Calculated properties

Compound, Theory, ΔH_f [eV/atom]
B2 LiMg, SevenNet-0 (machine-learned potential), -0.1